Computed values

Crystal	Symmetry	Functional	Spin contribution to the Mo magnetic moment [μ_B]
Ir3Ge7-type Mo3Sb7	-	r2SCANh	0.00
MoBr3	Pmmn	HSE06+D3	2.00
delta3-MoN	-	HSE06	0.00
red bronze KMo3O9	C2/m	r2SCAN+D3	0.00
Mo2S3	P21/m	r2SCAN	0.10
Mo5Ge3	P63/mcm	HSE06+D3	0.43
MoOCl2	C2/m	PBE	0.00
MoI2	Cmce	rVV10	0.00
MoF5	C2/m	optB86b-vdW	0.43
GaMo4S8	F-43m	optB86b-vdW	0.15
β-Mo2N	-	r2SCANh	0.00
monoclinic MoO2	P21/c	BEEF-vdW	0.00